1. AgHg2GaSe2S2 (Cm): PET-MAD-S 1.6 (machine-learned potential) Voigt–Reuss–Hill shear modulus 12.25 GPa, Hill-averaged Young's modulus 33.41 GPa, Poisson's ratio (Hill) 0.364, longitudinal wave speed c_L in a polycrystal 2.973 km/s, S-wave velocity of the polycrystalline material 1.373 km/s, Θ_D (elastic) 156.3 K
2. Pb2Ag2Se3 (C2/m, No. 12): PBEsol Voigt–Reuss–Hill shear modulus 14.19 GPa, Hill-averaged Young's modulus 36.99 GPa, Poisson's ratio (Hill) 0.303, longitudinal wave speed c_L in a polycrystal 2.460 km/s, S-wave velocity of the polycrystalline material 1.307 km/s, Θ_D (elastic) 149.2 K
3. Ag6N2O6SeS (R3, No. 146): MACE-MPA-0 (machine-learned potential) Voigt–Reuss–Hill shear modulus 11.26 GPa, Hill-averaged Young's modulus 30.44 GPa, Γ-point frequency of the computational cell's topmost phonon branch 913.1 cm-1, mixing energy relative to Ag3NO3Se and Ag3NO3S in the R3c structure 2.535 meV atom⁻¹, Poisson's ratio (Hill) 0.352, longitudinal wave speed c_L in a polycrystal 2.887 km/s
4. Rb2PdF3Br (Amm2): SevenNet-0 (machine-learned potential) Voigt–Reuss–Hill shear modulus 8.18 GPa, Hill-averaged Young's modulus 21.13 GPa, Poisson's ratio (Hill) 0.291, longitudinal wave speed c_L in a polycrystal 2.631 km/s, S-wave velocity of the polycrystalline material 1.428 km/s, Θ_D (elastic) 163.3 K
5. inverse Heusler AlFeMn2 (F-43m, No. 216): HSE12 (remark: doubtful) Voigt–Reuss–Hill shear modulus 48.35 GPa, Hill-averaged Young's modulus 120.6 GPa, elastic modulus C11 101.4 GPa, elastic modulus C12 68.59 GPa, elastic modulus C44 95.88 GPa, Poisson's ratio (Hill) 0.247
6. Sc2Se3 (Immm): PBEsol Voigt–Reuss–Hill shear modulus 33.75 GPa, Hill-averaged Young's modulus 82.63 GPa, Poisson's ratio (Hill) 0.224, longitudinal wave speed c_L in a polycrystal 4.538 km/s, S-wave velocity of the polycrystalline material 2.706 km/s
7. SnGe12Si3 (P3m1): GFN1-xTB (tight binding) Voigt–Reuss–Hill shear modulus 28.89 GPa, Hill-averaged Young's modulus 75.49 GPa, elastic modulus C11 105.3 GPa, elastic modulus C12 51.22 GPa, elastic modulus C13 37.31 GPa, elastic modulus C33 123.2 GPa
8. ZrAlB4 (Pmma), 2 + 2 superlattice: PET-MAD-S 1.6 (machine-learned potential) Voigt–Reuss–Hill shear modulus 127.7 GPa, Hill-averaged Young's modulus 307.2 GPa, Poisson's ratio (Hill) 0.203, longitudinal wave speed c_L in a polycrystal 8.621 km/s, S-wave velocity of the polycrystalline material 5.261 km/s, Θ_D (elastic) 811.4 K
9. TaK3SeTe3 (R3m, No. 160): MACE-MPA-0 (machine-learned potential) Voigt–Reuss–Hill shear modulus 5.64 GPa, Hill-averaged Young's modulus 14.93 GPa, elastic modulus C11 21.83 GPa, elastic modulus C12 9.67 GPa, elastic modulus C13 9.29 GPa, elastic modulus C33 27.60 GPa
10. Hf2GaC (R3m): PET-OMAD-S (machine-learned potential) Voigt–Reuss–Hill shear modulus 82.15 GPa, Hill-averaged Young's modulus 203.6 GPa, elastic modulus C11 251.5 GPa, elastic modulus C12 73.70 GPa, elastic modulus C13 75.26 GPa, elastic modulus C33 219.9 GPa
11. ScCsO2 (R-3m, No. 166): PET-MAD-S 1.6 (machine-learned potential) Voigt–Reuss–Hill shear modulus 59.06 GPa, Hill-averaged Young's modulus 147.5 GPa, elastic modulus C11 223.2 GPa, elastic modulus C12 68.99 GPa, elastic modulus C13 27.44 GPa, elastic modulus C33 196.0 GPa
12. Sn2GeSi7 (Imm2): PET-OMat-S (machine-learned potential) Voigt–Reuss–Hill shear modulus 42.64 GPa, Hill-averaged Young's modulus 106.3 GPa, Poisson's ratio (Hill) 0.246, Vickers hardness predicted by an empirical model 6.439 GPa, longitudinal wave speed c_L in a polycrystal 5.936 km/s, S-wave velocity of the polycrystalline material 3.445 km/s
13. WRh7 (Fm-3m): PET-MAD-S 1.6 (machine-learned potential) Voigt–Reuss–Hill shear modulus 136.6 GPa, Hill-averaged Young's modulus 349.4 GPa, elastic modulus C11 393.2 GPa, elastic modulus C12 198.7 GPa, elastic modulus C44 171.5 GPa, Poisson's ratio (Hill) 0.279
14. TaCuNa2S4 (I-42m, No. 121): PET-OMat-S (machine-learned potential) Voigt–Reuss–Hill shear modulus 5.88 GPa, Hill-averaged Young's modulus 16.75 GPa, elastic modulus C11 47.71 GPa, elastic modulus C12 31.81 GPa, elastic modulus C13 30.03 GPa, elastic modulus C33 58.79 GPa
15. Al5InSb6 (C222, No. 21): PBEsol Voigt–Reuss–Hill shear modulus 27.16 GPa, Hill-averaged Young's modulus 69.37 GPa, Poisson's ratio (Hill) 0.277, Vickers hardness predicted by an empirical model 4.102 GPa, longitudinal wave speed c_L in a polycrystal 4.423 km/s
16. ZnHgCd2S3Se (Pm, No. 6): Stillinger-Weber (force field) Voigt–Reuss–Hill shear modulus 33.17 GPa, Hill-averaged Young's modulus 85.19 GPa, Γ-point frequency of the computational cell's topmost phonon branch 420.5 cm-1, mixing energy relative to Cd3ZnS3Se and Hg3ZnS3Se in the Pm structure 1.032 meV atom⁻¹, Poisson's ratio (Hill) 0.284, longitudinal wave speed c_L in a polycrystal 4.399 km/s